Ga6P5Sb (Cm), Pb substituting for Ga (site 1 of 4), 1 in 18 by DFT-r2SCAN → lattice constant a 6.843 Å, lattice constant b 11.83 Å, lattice constant c 6.906 Å, mean distance from the doped site to its 4 nearest neighbours 2.676 Å, change in volume per atom 1.992 %